compound & space group & system & method & remark & result \\
\hline
LaBi3 & Pm-3m & - & MACE-MPA-0 (machine-learned potential) & - & maximum phonon frequency at Γ (simulation cell) 85.98 cm^-1 \\
In4SbAsP2 & P-42m & - & PBE+D3(BJ) & - & maximum phonon frequency at Γ (simulation cell) 293.9 cm^-1; energy relative to the composition-weighted average of In4Sb3As and In4AsP3 in their P-43m forms 27.32 meV/atom \\
AlN & F-43m & - & SevenNet-l3i5+D3(BJ) (machine-learned potential) & - & maximum phonon frequency at Γ (simulation cell) 739.8 cm^-1 \\
α-quartz GeO2 & P3221 & - & MACE-MPA-0 (machine-learned potential) & - & maximum phonon frequency at Γ (simulation cell) 850.8 cm^-1 \\
CsKNO8I & I-4m2 & - & MACE-MPA-0 (machine-learned potential) & - & maximum phonon frequency at Γ (simulation cell) 806.1 cm^-1 \\
Li2TaNbO6 & R3 & - & DFT (PBEsol) & - & maximum phonon frequency at Γ (simulation cell) 776.1 cm^-1; energy relative to the composition-weighted average of LiNbO3 and LiTaO3 in their R-3 forms 0.969 meV/atom \\
ordered Sn2.5Ge0.5N4 & Pm & - & DFT (PBEsol) & - & maximum phonon frequency at Γ (simulation cell) 808.2 cm^-1 \\
PbGeSe2 & P2_1/m & - & DFT-LDA & - & maximum phonon frequency at Γ (simulation cell) 149.1 cm^-1 \\
ZrSnO4 & I4_1/a & - & DFT (PBE) & - & maximum phonon frequency at Γ (simulation cell) 665.4 cm^-1 \\
CsCl-type LiAg & Pm-3m & - & DFT (PBE) & - & maximum phonon frequency at Γ (simulation cell) 336.6 cm^-1 \\
ordered Zr0.5Ti0.5SiO4 & Pm & - & DFT (PBEsol) & - & maximum phonon frequency at Γ (simulation cell) 1118 cm^-1 \\
Pb2SeS & P4/mmm & - & DFT (PBEsol) & - & maximum phonon frequency at Γ (simulation cell) 108.8 cm^-1 \\
CuAgCd & Cmcm & - & PET-OMat-S (machine-learned potential) & - & maximum phonon frequency at Γ (simulation cell) 247.4 cm^-1 \\
Ni6Sn2BiSb & Pmm2 & - & SevenNet-l3i5 (machine-learned potential) & - & maximum phonon frequency at Γ (simulation cell) 276.5 cm^-1 \\
CaAgP & P-62m & - & DFT (PBEsol) & - & maximum phonon frequency at Γ (simulation cell) 273.1 cm^-1 \\
YAlScGaN4 & Cm & - & MACE-MPA-0 (machine-learned potential) & - & maximum phonon frequency at Γ (simulation cell) 664.4 cm^-1; energy relative to the composition-weighted average of Y2ScGaN4 and Al2ScGaN4 in their Cm forms 40.83 meV/atom \\
ordered BiSbSe0.5Te2S0.5 & - & atomically thin sheet & DFT (PBE) & - & maximum phonon frequency at Γ (simulation cell) 228.7 cm^-1; alloy formation energy referenced to the corresponding Bi2Sb2SeTe5 and Bi2Sb2SeS5 sheets 12.64 meV/atom \\
aluminum arsenide & - & - & PET-MAD-S 1.6 (machine-learned potential) & - & maximum phonon frequency at Γ (simulation cell) 386.3 cm^-1 \\
MgPbO2 & P4mm & - & DFT-LDA & doubtful: it relaxed to a cell whose proportions differ from the given one's by over 8% & maximum phonon frequency at Γ (simulation cell) 573.8 cm^-1 \\
CuAu-ordered InGaSb2 & P-4m2 & - & r2SCAN meta-GGA & - & maximum phonon frequency at Γ (simulation cell) 200.1 cm^-1; energy relative to the composition-weighted average of InSb and GaSb in their F-43m forms 18.83 meV/atom \\
zinc-blende InSb & F-43m & - & DFT (PBE) & doubtful & maximum phonon frequency at Γ (simulation cell) 160.0 cm^-1 \\
ThCoAu & P6_3/mmc & - & PET-OMat-S (machine-learned potential) & - & maximum phonon frequency at Γ (simulation cell) 194.7 cm^-1 \\
zirconium germanate & Cmmm & - & DFT-LDA & - & maximum phonon frequency at Γ (simulation cell) 801.1 cm^-1 \\
cesium silver indium chloride double perovskite & - & - & RPBE & - & maximum phonon frequency at Γ (simulation cell) 247.0 cm^-1 \\